Computed values

trigonal ZrTe2 [P-3m1] by PBE+D3(BJ) -> lowest zone-center optical phonon frequency (negative if imaginary) 101.1 cm-1
zinc-blende InP [F-43m], -2% [110] uniaxial strain by Vashishta (force field) -> lowest zone-center optical phonon frequency (negative if imaginary) 323.8 cm-1
α-WC, -1.5% (0001) biaxial strain by PET-OMat-S (machine-learned potential) -> lowest zone-center optical phonon frequency (negative if imaginary) 586.4 cm-1
hexagonal CdTe [P6_3mc], +1.6% (0001) biaxial strain by WC -> lowest zone-center optical phonon frequency (negative if imaginary) 24.17 cm-1
chalcopyrite AgAlTe2, +3% [100] uniaxial strain by DFT (LDA) -> lowest zone-center optical phonon frequency (negative if imaginary) 33.88 cm-1
ZrNbSi2 [Pmmm] by PET-OMAD-S (machine-learned potential) -> lowest zone-center optical phonon frequency (negative if imaginary) -86.67 cm-1
tetragonal Pb2SrZr3O9 [P4/mmm] by DFT-PBE -> lowest zone-center optical phonon frequency (negative if imaginary) -115.1 cm-1
LaYO3 [P3m1], +3% uniaxial strain along [11-20], other dimensions held by DFT-PBEsol -> lowest zone-center optical phonon frequency (negative if imaginary) 115.0 cm-1, mean clamped-ion dielectric constant 4.693, directionally averaged long-wavelength refractive index 2.166
TlSe-type KInS2 by MACE-MPA-0 (machine-learned potential) -> lowest zone-center optical phonon frequency (negative if imaginary) 64.40 cm-1
trigonal ordered Ga0.5Al0.5N [P3m1] by PET-OMat-S (machine-learned potential) -> lowest zone-center optical phonon frequency (negative if imaginary) 184.4 cm-1
In2Si2O7 [C2/m] by DFT-PBEsol -> lowest zone-center optical phonon frequency (negative if imaginary) 106.9 cm-1, mean clamped-ion dielectric constant 3.469
tetragonal PbTiO3 [P4mm], +1.6% uniaxial strain along [001], other dimensions held by PET-OMat-S (machine-learned potential) -> lowest zone-center optical phonon frequency (negative if imaginary) 92.24 cm-1
trigonal MoNiCu [P3m1] by PET-OMat-S (machine-learned potential) -> lowest zone-center optical phonon frequency (negative if imaginary) 100.5 cm-1
rhombohedral MoS2, +2.4% [11-20] uniaxial strain by PBE+D3(BJ) -> lowest zone-center optical phonon frequency (negative if imaginary) 282.6 cm-1
cubic Ag2CdPb [F-43m] by PET-OMat-S (machine-learned potential) -> lowest zone-center optical phonon frequency (negative if imaginary) 54.65 cm-1
trigonal ordered Ga0.5Al0.5Bi [P3m1] by MACE-MPA-0 (machine-learned potential) -> lowest zone-center optical phonon frequency (negative if imaginary) 40.19 cm-1
orthorhombic Zr4O7Se [Pmm2] by MACE-MPA-0 (machine-learned potential) -> lowest zone-center optical phonon frequency (negative if imaginary) -133.6 cm-1
rhombohedral PbSn [R-3m], -1.5% (10-10) biaxial strain by MACE-MPA-0 (machine-learned potential) -> lowest zone-center optical phonon frequency (negative if imaginary) 33.25 cm-1
hexagonal PdSe [P6_3/mmc] by DFT-r2SCAN -> lowest zone-center optical phonon frequency (negative if imaginary) 84.53 cm-1
zinc-blende SiGe [F-43m], +1.5% biaxial strain in the (001) plane, other dimensions held by Tersoff (force field) -> lowest zone-center optical phonon frequency (negative if imaginary) 426.9 cm-1
In2PAs [P-4m2], -1.2% biaxial strain in the (001) plane by PET-MAD-S 1.6+D3(BJ) (machine-learned potential) -> lowest zone-center optical phonon frequency (negative if imaginary) 58.01 cm-1
monoclinic In3PAsSb [Cm] by PET-MAD-S 1.6+D3(BJ) (machine-learned potential) -> lowest zone-center optical phonon frequency (negative if imaginary) 48.37 cm-1
hexagonal AlCu [P-6m2], -1% [1-100] uniaxial strain by DFT-PBEsol -> lowest zone-center optical phonon frequency (negative if imaginary) 180.7 cm-1
hexagonal close-packed Mg, at 2 gigapascals by DFT-r2SCAN -> lowest zone-center optical phonon frequency (negative if imaginary) 140.9 cm-1